First-principles data

TlP2N3F2 (space group Fdd2)
functional: r2SCAN
volume per atom: 14.1 A^3/atom